Within MS1, ordered V2Al0.5Ga0.5 (Cmmm, #65) (remark: doubtful: it includes the strain energy of another functional's geometry) is found to have an energy of mixing from V2Ga and V2Al in the I4/mmm structure of 5.402 meV/atom.